Calculations on gaseous InMe2(tBu) (name: (tert-butyl)dimethylindium) with binary-encounter-Bethe (BEB) theory on G0W0 levels//ωB97X-D3(BJ) (remark: not checked against measurements) yield a total electron-impact ionization cross section at 70 eV of 23.6 Å², a total electron-impact ionization cross section at 100 eV of 22.8 Å², a total electron-impact ionization cross section at 200 eV of 18.0 Å², a total electron-impact ionization cross section at 500 eV of 10.6 Å² and a total electron-impact ionization cross section at 1000 eV of 6.47 Å².
Calculations on Ga on Si's site next to Te on Si's site in diamond cubic Si (space group Fd-3m) (charge 0, spin 1/2, about C3v symmetry, nucleus: Te with 3 Si at 2.61 to 2.62 Å and 1 Ga at 2.72 Å, part of the defect, 2.61 Å from the atom with the most spin) with PBEsol on HSE06 geometries (remark: the cell is far too small for this state; sensitive to the k-mesh) yield a spin density integrated over the atom's Voronoi cell of 0.025 electrons.
Calculations on an MFM capacitor at V = 0 (film: Pca21 HfO2 (001), both electrodes: W (110)) (8 cation planes thick, bcc W strained to fit the film, abrupt single-domain model, polarization counted from cubic fluorite, with 1/2 O removed for each outermost cation at its top interface) with RPBE on r2SCAN+rVV10 geometries (remark: not checked against measurements) yield a difference in electron barrier height averaged over both contacts (upward minus downward polarisation) of -0.48 eV and an areal energy difference ΔE/A (polarised up minus polarised down) of 0.29 J/m².
With r2SCAN molecular dynamics, we obtain for the recoil ejection of H from the surface of initially bare Mo(110), then modified (added H: 3.6 per nm²) (kick along the outward normal to the H atom, which has 3 H-Mo bonds to the surface and is outermost, 0.84 nm² cell at 0 K, one trajectory after a recoil of 3.306 eV) a normal translational energy E_n of H at time 2.19 fs of 2.82 eV, a normal translational energy E_n of H at time 4.71 fs of 1.83 eV, a normal translational energy E_n of H at time 7.39 fs of 1.02 eV, a normal translational energy E_n of H at time 11.99 fs of 0.44 eV and a normal translational energy E_n of H at time 18.72 fs of 0.21 eV.
With rev-vdW-DF2, we obtain for subsurface N_i in NiSi2(111) (Si termination) (weakest-bound N at 5.9 atoms/nm² (3/cell), most stable site at 2.58–5.16 Å depth, others still adsorbed) (remark: this method missed its lab check on pure metals; the layer reconstructs the surface, and other reconstructions may be lower; a whole plane shifted sideways, so it may depend on the slab's size) an energy relative to the adsorbed state N* of 1.22 eV.
With PBEsol on HSE06 geometries, we obtain for the scandium–tungsten complex (Sc_{Hf}–W_{Hf}) in baddeleyite-type hafnium oxide (charge 0, spin 1/2, about C1 symmetry, nucleus: Hf with 7 O at 2.04 to 2.29 Å, 3.39 Å from the atom with the most spin) a spin density integrated over the atom's Voronoi cell of 0.013 electrons.
Calculations on SiH3 adsorbed on Rh(211) precovered with 1.7 hfac per nm² (1.78 nm² cell, hfac: hexafluoroacetylacetonate) with rev-vdW-DF2 (remark: an adsorbed state may be short-lived; the layer has a lower arrangement that the search missed; the search may have missed a lower arrangement of the layer) yield a net atoms-in-molecules (AIM) charge of the adsorbate of 0.70 e, a work function change upon adsorption, ΔΦ of -0.06 eV and a highest-frequency harmonic mode of the adsorbate of 2167 1/cm.
With rev-vdW-DF2, we obtain for Al(CH3)2Cl adsorbed on the mixed aluminum/rhodium-terminated (110) face of RhAl already covered with 5.9 chlorine atoms per square nanometer (A = 1.01 nm²) (remark: the layer rearranges into a higher form than its reference, and a lower one may exist; an adsorbed state may be short-lived) a d(Al_ads–Rh_surf), shortest of 2.56 angstrom, a d_min(Al_ads-Al_surf) of 2.88 angstrom, a d(C_ads–Rh_surf), shortest of 2.29 angstrom, a d(Cl_ads–Al_surf), shortest of 2.43 angstrom, a max. Al-C bond length (adsorbate) of 2.15 angstrom and an aluminum–chlorine bond length in the adsorbate of 2.31 angstrom.
Calculations on fluorine incorporated in place of oxygen in an amorphous oxide of In, Ga and Zn in the atomic ratio 10:1:1 (O site with Ga–O = 1.84 Å and In–O = 2.04, 2.14 Å before defect formation) with DFT-r2SCAN (remark: a learned potential made the glass; not checked against measurements; one site in one model) yield a Fermi level, counted upwards from the conduction band minimum, at which the ion takes two electrons and parts into a neutral O vacancy and a distant ion (charge +1) of 0.61 eV.
Calculations on O2 adsorbate on the clean (111) surface of gold (non-dissociative adsorption, θ = 0.86 nm⁻²) with r2SCAN+rVV10 (remark: the real surface's reconstruction is left out) yield a d_min(O_ads···Au_surf), nonbonded of 3.17 angstrom and a maximum change in O–O bond length upon adsorption of 0.003 angstrom.
Calculations on polar orthorhombic (Pca21) Hf0.5Zr0.5O2 with Ca on 6.25% of the cation sites and compensating vacancies on 3.12% of the O sites ((001) film at 0% biaxial strain, one quasi-random Hf15Zr15Ca2O62 cell, uniform polarization reversal with the polar and spacer layers swapping roles) with r2SCAN+rVV10 (remark: this method missed its lab check; real films switch at far lower fields) yield a forward-switching intrinsic E_c, from the steepest gradient of the energy–polarization path of 8.1 MV/cm and an ideal coercive field from the steepest point of the switching energy profile, backward of 4.2 MV/cm.
Calculations on the aluminum–indium complex (Al_{Ga}–In_{Ga}) in gallium nitride (charge state 0) with DFT-r2SCAN (remark: such values missed their lab check) yield an initial-state N 1s core-level binding energy shift relative to the pristine crystal for an atom 1.2 Å from the defect center of -0.33 eV, an initial-state N 1s core-level binding-energy shift relative to the perfect crystal, averaged over 2 atoms 2.5 Å from the defect center of -0.15 eV, an initial-state N 1s core-level binding-energy shift relative to the perfect crystal, averaged over 2 atoms 2.7 Å from the defect center of -0.13 eV, an initial-state N 1s core-level binding energy shift relative to the pristine crystal for an atom 3.3 Å from the defect center of -0.23 eV, an initial-state N 1s core-level binding energy shift relative to the pristine crystal for an atom 3.5 Å from the defect center of -0.12 eV and an initial-state N 1s core-level binding energy shift relative to the pristine crystal for an atom 3.6 Å from the defect center of 0.11 eV.
Calculations on Se-doped GaP (F-43m, 7.7×10²⁰ cm⁻³, 3.12% of P sites substituted) (neutral dopants on a regular lattice, r2SCAN cell of the dopant-free crystal, SOC off) with TASK on r2SCAN geometries (remark: not checked against measurements) yield a CBM-referenced L-valley energy of the dopant-free host of 0.232 eV, a doping-induced shift of the L valley relative to the conduction band edge of 0.042 eV, an energy of the zone-centre electron valley measured from the conduction-band edge, without doping of 0.797 eV and a change from undoped to doped in the band-edge-referenced energy of the conduction valley at k = 0 of -0.018 eV.
With PBE0-D3(BJ)/SMD//B3LYP-D4, we obtain for Si–O bond cleavage in SiF3-OSi(OH)3 (a cluster model of SiO2) by OH⁻ in aqueous solution (explicit solvation by 4 further H2O, 1 mol dm⁻³ etchant, by an associative mechanism) (remark: this method missed its lab check; the vibrations don't confirm a saddle) a first transition-state free energy referenced to the reactants at infinite separation (silicon–oxygen bond formation, 25 °C) of -18.4 kJ/mol.
Calculations on copper substituting for antimony in antimonselite (antimony selenide) (at the 4c position, 5 × Se at ⟨d⟩ = 2.84 Å, under the growth limit most favourable to the dopant (Δμ_Cu = -0.31 eV, Δμ_Sb = -0.62 eV, zero = pure element)) with r2SCAN+rVV10 with HSE06 band edges (remark: a lower state may be missing; not checked against measurements) yield a ΔE_f(q = -4) with the Fermi energy at the VBM of 4.78 eV.
Calculations on the aqueous cleavage of the Si-O bond of Si(OSiH3)(CH3)2-OSiH3 (a cluster model of a low-k organosilicate) by H3PO4 with H3O⁺ (3 further explicit waters, etchant at 1 mol/L, its parts already together, an alternative to the lowest path found, direct path with no adduct) with PBE0-D3(BJ)/SMD//B3LYP-D4 (remark: this method missed its lab check) yield a Gibbs free energy barrier at 25 °C (largest rise from the reactants or any preceding minimum) of 95.3 kJ/mol.
Calculations on the band of the Mo-N stretch of NH2 bonded to Mo (one mode per cell) at the reacting site after the step N-MoF5* + NH3 → N-MoF4(NH2)* + HF (earlier: MoF6 binds at N-H and loses F as HF; one surface proton had also moved) on β-Si3N4(0001) covered with NH2 (6.0 nm⁻²) and NH (6.0 nm⁻²) (simulation cell of 1.5 nm²) with r2SCAN+rVV10 (remark: the product may have lower forms) yield a weight of the assigned motion in the band of 73 %.
With PBE0-D3(BJ)/SMD//B3LYP-D4, we obtain for the cleavage of the Si–Si bond in the Si cluster model Si(OH)3-Si(SiH3)3 by aqueous OH⁻ (explicit solvation by 3 further H2O, 1 mol dm⁻³ etchant, by an associative mechanism) (remark: this method missed its lab check) a Gibbs free energy barrier at 25 °C (largest rise from the reactants or any preceding minimum) of 64.1 kJ/mol and a decadic logarithm of the Eyring–Polanyi rate per bond in s⁻¹ at 25 °C with etchant at 1 mol dm⁻³ of 1.6.
With ωB97M-V//ωB97X-D3(BJ), we obtain for the gas-phase oxidative addition IrH(PF3)3 + H2O → IrH2(OH)(PF3)3 an Eckart tunnelling correction κ for the highest-energy TS at 100 °C of 4.4, an Eckart tunnelling correction κ for the highest-energy TS at 200 °C of 2.3, an Eckart tunnelling correction κ for the highest-energy TS at 300 °C of 1.7 and an Eckart tunnelling correction κ for the highest-energy TS at 400 °C of 1.5.
With DFT-r2SCAN, we obtain for the magnesium–nitrogen complex (Mg_{Al}–N_{O}) in corundum (alumina) (defect charge +1, C1 point symmetry) a bond length r(N–O) in the defect centre of 1.454 angstrom, an average Mg–O bond length over 2 bonds to the defect Mg of 1.887 angstrom and a net integrated spin magnetization of 1 μB.
With optB88-vdW//rev-vdW-DF2, we obtain for adsorbed CCHCHCC on Al/Ru-terminated RuAl(110) (remark: the same calculation in rev-vdW-DF2 missed its lab check) a formation energy relative to CH4(g) and H2(g) of 5.68 eV.
Calculations on an S atom (bonded to 3 Mo at 2.35 to 2.36 Å; 1.0 Å from the defect's centre; 1.8 Å into the monolayer MoS2 from the interface) at an S vacancy (charge +1; spin moment 1 μB; 1.5 Å into the monolayer MoS2 from the interface) in a stack of single-layer MoS2 with an amorphous SiO2 overlayer with HSE06 on HSE06+D3(BJ) geometries (remark: one small model of the interface; includes a wider rearrangement of the stack; atoms move off their sites) yield an IAO atomic charge of sulfur in the electronic ground state of -0.17 e.
Calculations on the carbon–carbon complex (C_{B}–C_{B}) in hexagonal boron nitride (at the measured lattice, charge +1, spin 1/2, about C2v symmetry, nucleus: B with 3 N at 1.42 to 1.52 Å, 2.49 Å from the atom with the most spin) with PBEsol on HSE06 geometries yield an isotropic hyperfine parameter a for ¹¹B of 0.24 MHz, an A_dip(¹¹B) (A∥ = A_iso + 2A_dip) of -0.36 MHz, a C_Q(¹¹B) of 3.18 MHz and a spin density integrated over the atom's Voronoi cell of 0.002 electrons.
Calculations on a Hf atom (bonded to 8 O at 1.99 to 2.49 Å; 2.0 Å from the defect's centre; 5.3 Å into the amorphous HfO2 from the interface) at an O vacancy (charge +2; 3.7 Å into the amorphous HfO2 from the interface) in a stack of amorphous HfO2 film on amorphous InGaZnO4 with PBEsol ΔSCF on HSE06 geometries (remark: atoms' shifts narrowly missed their lab check; one small model of the interface; includes a wider rearrangement of the stack; the frozen core made Hf's shifts 21% too large in test molecules) yield a Hf 4f core-electron binding energy shift (ΔCEBE), zeroed at the interior average of the amorphous HfO2 film without the defect of 0.40 eV, a Hf 4f binding energy shift due to initial-state effects, relative to the line averaged over the interior of the amorphous HfO2 before the defect is introduced of 0.45 eV and a core-hole screening part of the hafnium 4f XPS peak shift from the mean position inside the defect-free amorphous HfO2 layer of -0.05 eV.
With r2SCAN+rVV10, we obtain for Nb_4/WC(0001)-W (clean surface, W-terminated) (minimum-energy surface-parallel geometry) a minimum Nb–Nb distance within the cluster of 2.45 angstrom, a d_min(W_surf) of 2.60 angstrom, a q_B(cluster) of 0.64 e, a Σm_Hirshfeld over the cluster atoms (spin only) of 0.0 μB and a binding energy of the cluster to the surface, relative to the free cluster in the same frozen geometry (positive if bound) of 15.46 eV.
With DD-r2SCAN, we obtain for platinum substituting for titanium in rutile (titanium dioxide) (N↑ − N↓ equivalent to 2 μB at q = +2 and 1 μB at q = +1) (remark: the spin is unsure; depends on the cell's size; the host itself traps this carrier about as well) a transition level ε(+2/+1) measured from the VBM of 0.59 eV and a transition level ε(+2/+1) measured down from the CBM of 2.88 eV.
With LAK on r2SCAN geometries, we obtain for an O atom (bonded to 3 In and 1 Ga; 3.87 Å from the defect) at an O vacancy (charge 0; the missing O was bonded to 3 In; nearest metals In at 1.5 Å, In at 2.2 Å, In at 2.6 Å, In at 3.5 Å and Zn at 3.5 Å) in amorphous phase of In-Ga-Zn-O with 5:1:6 cation stoichiometry (remark: such values missed their lab check; a learned potential made the glass; includes a lasting rearrangement of the glass; the sign means little, as η is near 1) an electric quadrupole coupling constant C_Q of the O-17 nucleus of 1.81 MHz.
Calculations on In-Sb bond oxidation in an aqueous medium with Br2 as the oxidizing agent (InSb represented by an In(OH)2(H2O)-SbH2 cluster) (microsolvated by 3 additional H2O, c(etchant) = 1 mol/L, oxidation in multiple steps) with ωB97M-V/SMD//B3LYP-D4 (remark: this method missed its lab check; the metal has fewer neighbors than in many solids, so may react far more easily than its film; the metal may hold too few waters; ωB97M-V's barriers on metals are below measured ones) yield a Gibbs free energy barrier at 25 °C (largest rise from the reactants or any preceding minimum) of 28.5 kJ/mol and a decadic logarithm of the Eyring–Polanyi rate per bond in s⁻¹ at 25 °C with etchant at 1 mol dm⁻³ of 7.8.
Calculations on the reaction AsH3(g) → AsH2* + H* (dissociative adsorption; AsH2 goes to the Al atom and H to the N atom) at two top atoms that face each other across a trough (bare Al and bare N) on clean AlN(10-10) (1.23 nm² cell) with HSE06-D3(BJ)//r2SCAN+rVV10 (remark: r2SCAN+rVV10 missed its lab check on barriers) yield a reaction barrier with respect to the adsorbed initial state of 0.30 eV, an energy of the activated complex with the isolated reactants taken as zero of -0.85 eV and a ΔE‡_rev of 1.33 eV.
Calculations on the reaction H2(g) + CH3* → H* + CH4(g) (exchange with a surface group; the molecule's H atom bonds to the surface group's C atom, and the rest of the molecule stays on the surface) at a surface Ga atom on otherwise uncovered (110) surface of GaSb (H* on an Sb next to the site, 1.58 nm² cell) with RPBE//r2SCAN+rVV10 (remark: not checked against measurements) yield an energy barrier measured from the adsorbed state of 1.56 eV, a ΔE‡ measured from the infinitely separated reactants of 1.62 eV, a reverse barrier from the adsorbed products of 1.79 eV and an overall reaction barrier, maximum energy rise from any state to a subsequent state, including product desorption of 1.62 eV.
Calculations on lithium substituting for strontium in Aurivillius-phase strontium bismuth tantalate (space group Cmc21, no. 36) with r2SCAN with HSE06 band edges + a polaron self-interaction correction (remark: a charge may not be stable; this method missed its lab check on levels) yield a zero-phonon energy for electron capture at a centre of charge 0 of 2.93 eV, a lattice relaxation energy for electron capture by the 0 charge state of 1.26 eV, a mean phonon energy E_ph for capture of an electron by the 0 charge state of 52 meV, a lower limit of the Huang-Rhys parameter for electron capture at q = 0 of 24.0, a classical barrier for electron capture by multiphonon emission at a center of charge 0 of 0.56 eV and a photoluminescence linewidth at 300 K for recombination of a conduction-band electron with the defect in charge state 0 of 0.69 eV.
Calculations on Ru(10-11) with one Ru atom 0.3 Å below the surface replaced by P with rev-vdW-DF2 yield a vertical position of P above the clean surface's outermost atoms of -0.41 angstrom, an off-centre displacement of the phosphorus atom of 0.14 angstrom, a nearest P–Ru separation of 2.55 angstrom, a net Bader charge of P of -0.31 e and a Δr_max (host atoms) of 0.05 angstrom.